r2SCAN predicts that BiTa3(PO4)6 [R3] has a powder SHG coefficient of 0.74 pm/V, a largest second-harmonic generation d coefficient for all-parallel polarisations of 1.02 pm/V and a Miller's ratio of 0.074 pm/V.

r2SCAN gives ordered Hf0.25Zr0.75O2 [I-42m, No. 121] a powder SHG coefficient of 0.45 pm/V, a largest second-harmonic generation d coefficient for all-parallel polarisations of 0.61 pm/V and a Miller's ratio of 0.007 pm/V.

r2SCAN predicts that C2CaO6Sr [Pmc21, No. 26] has a powder SHG coefficient of 0.81 pm/V, a largest second-harmonic generation d coefficient for all-parallel polarisations of 1.14 pm/V and a Miller's ratio of 0.168 pm/V.

r2SCAN gives CuGeNO [Pmc21, No. 26] a powder SHG coefficient of 3.96 pm/V, a largest second-harmonic generation d coefficient for all-parallel polarisations of 8.19 pm/V and a Miller's ratio of 0.056 pm/V.

r2SCAN gives Ca2LaTaO6 [Pc] a powder SHG coefficient of 1.80 pm/V, a largest second-harmonic generation d coefficient for all-parallel polarisations of 2.76 pm/V and a Miller's ratio of 0.060 pm/V.

r2SCAN predicts that BaGeMg3N4 [Cm, No. 8] has a powder SHG coefficient of 10.4 pm/V, a largest second-harmonic generation d coefficient for all-parallel polarisations of 20.5 pm/V and a Miller's ratio of 0.108 pm/V.

r2SCAN predicts that batisite (BaNa2O14Si4Ti2) [Ima2, No. 46] has a powder SHG coefficient of 3.99 pm/V, a largest second-harmonic generation d coefficient for all-parallel polarisations of 5.83 pm/V and a Miller's ratio of 0.434 pm/V.

r2SCAN predicts that AsB3O6 [C2, No. 5] has a powder SHG coefficient of 1.15 pm/V, a largest second-harmonic generation d coefficient for all-parallel polarisations of 1.59 pm/V and a Miller's ratio of 0.133 pm/V.

r2SCAN gives cadmium indium selenide [I-42m, No. 121] a powder SHG coefficient of 34.3 pm/V, a largest second-harmonic generation d coefficient for all-parallel polarisations of 46.8 pm/V and a Miller's ratio of 0.176 pm/V.

r2SCAN gives Se4SnSr3 [Pmm2, No. 25] a powder SHG coefficient of 206 pm/V, a largest second-harmonic generation d coefficient for all-parallel polarisations of 365 pm/V and a Miller's ratio of 0.745 pm/V.

r2SCAN gives lisiguangite (BiCuPtS3) a powder SHG coefficient of 95.8 pm/V, a largest second-harmonic generation d coefficient for all-parallel polarisations of 131 pm/V and a Miller's ratio of 0.022 pm/V.

r2SCAN predicts that AgB3BaS6 [Cc, No. 9] has a powder SHG coefficient of 7.76 pm/V, a largest second-harmonic generation d coefficient for all-parallel polarisations of 16.1 pm/V and a Miller's ratio of 0.173 pm/V.